Within GGA-PBE, Hf<sub>2</sub>N<sub>3</sub>Zr<sub>2</sub> [R3m, rhombohedral] (-2.25% biaxial strain in the (10-10) plane) is found to have a density of states within about 0.2 eV of the Fermi level of 0.512 states/eV per atom, an energy relative to the unstrained cell of 15.40 meV/atom and a mean in-plane stress, positive in tension of -9.520 GPa. Co<sub>3</sub>Ge<sub>2</sub>S<sub>2</sub> [R-3m, rhombohedral] (-1.2% uniaxial strain along [0001]) was studied in GGA-PBEsol, where its density of states within about 0.2 eV of the Fermi level equals 0.602 states/eV per atom, its spin polarisation near the Fermi level equals 16.61 %, its largest spin moment on one atom equals 0.182 μB, its energy relative to the unstrained cell equals 1.208 meV/atom and its uniaxial stress, positive in tension equals -2.714 GPa. WReTe4 [P-6m2] (at 1.5 GPa) was studied in rev-vdW-DF2, where its density of states within about 0.2 eV of the Fermi level equals 0.608 states/eV per atom. CuSbSr [P6<sub>3</sub>/mmc, hexagonal] (+1% biaxial strain in the (0001) plane) was studied in GGA-PBEsol, where its density of states within about 0.2 eV of the Fermi level equals 0.060 states/eV per atom and its energy relative to the unstrained cell equals 1.988 meV/atom. Within GGA-PBEsol, CrTa<sub>2</sub>TiW<sub>2</sub> [C2/m, monoclinic] is found to have a density of states within about 0.2 eV of the Fermi level of 0.443 states/eV per atom. Within GGA-PBEsol, RuPb2TaO6 [Fm-3m] (-3% biaxial strain in the (111) plane) is found to have a density of states within about 0.2 eV of the Fermi level of 0.335 states/eV per atom, a spin polarisation near the Fermi level of -71.98 % and a largest spin moment on one atom of 0.575 μB. Within DFT-LDA, CoPdRuSi<sub>6</sub> [Imm2, orthorhombic] is found to have a density of states within about 0.2 eV of the Fermi level of 0.235 states/eV per atom. Within SCAN, AuCuGaNi [F-43m, cubic] is found to have a density of states within about 0.2 eV of the Fermi level of 0.446 states/eV per atom and a mean Fermi velocity of 7.825 10⁵ m/s.